According to optB88-vdW//rev-vdW-DF2, the elementary step Mo(acac)2* + O* → Mo(CH3C(O)CC(CH3)O)(acac)* + OH* over Mo(110) (acac: acetylacetonate) (remark: this method puts whole depositions too far uphill) has a reaction energy (each species adsorbed separately) of 0.50 eV.

At the r²SCAN+rVV10//rev-vdW-DF2 level, detachment of C2H4 from surface-bound Ru(C2H4), with both C2H4 and Ru staying adsorbed, on Ru(0001) (remark: this method puts whole depositions too far uphill) shows a reaction energy (each species adsorbed separately) of 0.00 eV.

At the RPBE//rev-vdW-DF2 level, WCl(ad) + H(ad) → W(ad) + HCl(ad) on W(110) (remark: this method puts whole depositions too far uphill) shows a reaction energy (each species adsorbed separately) of 2.50 eV.

According to RPBE//rev-vdW-DF2, the reaction MoF3* → MoF2* + F* on Si-terminated Mo3Si(110) (remark: this method puts whole depositions too far uphill) has a reaction energy (each species adsorbed separately) of -0.26 eV.